hybrid DFT (HSE06) run on Ir3PtNi2 (P3m1) finished: electronic DOS in a window of about ±0.4 eV centered on the Fermi energy = 0.566 states/eV per atom
DFT-PBEsol run on Ni2ZrTi (Pm), 1 + 1 superlattice finished: electronic DOS in a window of about ±0.4 eV centered on the Fermi energy = 0.905 states/eV per atom
HISS run on NaLiTi2S4 (P21/m), 2 + 2 superlattice finished: electronic DOS in a window of about ±0.4 eV centered on the Fermi energy = 0.252 states/eV per atom
DFT-PBEsol run on Sc2AgCu (Cmcm) finished: electronic DOS in a window of about ±0.4 eV centered on the Fermi energy = 0.885 states/eV per atom
hybrid DFT (HSE06) run on AgCu3Au3In (P-6m2), 1 + 1 superlattice (remark: doubtful: the k-mesh, or the interpolation on it, may be too coarse) finished: electronic DOS in a window of about ±0.4 eV centered on the Fermi energy = 0.201 states/eV per atom
DFT (r2SCAN) run on Cr6CoRh (P-4m2), 2 + 2 superlattice (remark: doubtful) finished: electronic DOS in a window of about ±0.4 eV centered on the Fermi energy = 0.899 states/eV per atom, electron spin polarization in an energy window around EF = 13.52 %, maximum atom-resolved spin moment = 2.268 Bohr magnetons
BLYP run on Ti2MoRu4Ag (P4/mmm) finished: electronic DOS in a window of about ±0.4 eV centered on the Fermi energy = 0.681 states/eV per atom
hybrid DFT (HSE06) run on Pd3CuAgSb (Pmmm), 1 + 1 superlattice finished: electronic DOS in a window of about ±0.4 eV centered on the Fermi energy = 0.322 states/eV per atom
DFT-PBEsol run on Ti2AgAu (Pmm2), 3 + 3 superlattice finished: electronic DOS in a window of about ±0.4 eV centered on the Fermi energy = 1.149 states/eV per atom, electron spin polarization in an energy window around EF = 3.74 %, maximum atom-resolved spin moment = 0.444 Bohr magnetons
hybrid DFT (HSE06) run on Fe3Pd2Pt2Ni (I4mm), 1 + 1 superlattice (remark: doubtful: the cells may be in different spin or electronic states, so their differences needn't come from the stated change) finished: electronic DOS in a window of about ±0.4 eV centered on the Fermi energy = 0.247 states/eV per atom, electron spin polarization in an energy window around EF = -14.14 %, maximum atom-resolved spin moment = 3.655 Bohr magnetons
DFT-PBEsol run on La2AlFeO6 (Fm-3m), 1 + 1 superlattice (remark: doubtful: the run may have ended in a false, metastable or unconverged electronic or spin state) finished: electronic DOS in a window of about ±0.4 eV centered on the Fermi energy = 0.528 states/eV per atom, electron spin polarization in an energy window around EF = -26.72 %, maximum atom-resolved spin moment = 2.885 Bohr magnetons
N12 run on AgLaPt2Al2 (P-3m1) finished: electronic DOS in a window of about ±0.4 eV centered on the Fermi energy = 0.510 states/eV per atom
SG4 run on Ca2PtRhSi2 (P-4m2), 1 + 1 superlattice finished: electronic DOS in a window of about ±0.4 eV centered on the Fermi energy = 0.522 states/eV per atom
vdW-DF2 run on CdAlPd2 (Fm-3m) finished: electronic DOS in a window of about ±0.4 eV centered on the Fermi energy = 0.354 states/eV per atom
EV93 run on PdAuIn3 (P2/m), 1 + 1 superlattice finished: electronic DOS in a window of about ±0.4 eV centered on the Fermi energy = 0.300 states/eV per atom
rVV10 run on MnFeCo2Si2 (Pmc21), 1 + 1 superlattice finished: electronic DOS in a window of about ±0.4 eV centered on the Fermi energy = 0.826 states/eV per atom, electron spin polarization in an energy window around EF = -21.26 %, maximum atom-resolved spin moment = 2.582 Bohr magnetons
WC run on RhPt2Ga2 (Cmmm) finished: electronic DOS in a window of about ±0.4 eV centered on the Fermi energy = 0.316 states/eV per atom
hybrid DFT (HSE06) run on PtSiGe (P4/nmm), 1 + 1 superlattice finished: electronic DOS in a window of about ±0.4 eV centered on the Fermi energy = 0.274 states/eV per atom
DFT (LDA) run on Au2NiGa (I4/mmm) finished: electronic DOS in a window of about ±0.4 eV centered on the Fermi energy = 0.506 states/eV per atom
DFT (r2SCAN) run on Ti6NbMoCu4 (Pmmm), 2 + 2 superlattice (remark: doubtful: it relaxed to a cell whose proportions differ from the given one's by over 8%) finished: electronic DOS in a window of about ±0.4 eV centered on the Fermi energy = 0.892 states/eV per atom, electron spin polarization in an energy window around EF = 5.89 %, maximum atom-resolved spin moment = 1.055 Bohr magnetons
MGGAC run on La2VWN4 (P4/mmm), 1 + 1 superlattice finished: electronic DOS in a window of about ±0.4 eV centered on the Fermi energy = 0.346 states/eV per atom
MS1 run on Ba3PtPd4Au4 (C2/m), 1 + 1 superlattice finished: electronic DOS in a window of about ±0.4 eV centered on the Fermi energy = 0.329 states/eV per atom
v2-sregTM run on BaCo2GaAs (Cmme), 2 + 2 superlattice finished: electronic DOS in a window of about ±0.4 eV centered on the Fermi energy = 0.672 states/eV per atom, electron spin polarization in an energy window around EF = 5.67 %, maximum atom-resolved spin moment = 0.413 Bohr magnetons
TASK run on Fe2Co4AlGa (P4/mmm), 1 + 1 superlattice finished: electronic DOS in a window of about ±0.4 eV centered on the Fermi energy = 0.476 states/eV per atom, electron spin polarization in an energy window around EF = -29.88 %, maximum atom-resolved spin moment = 3.075 Bohr magnetons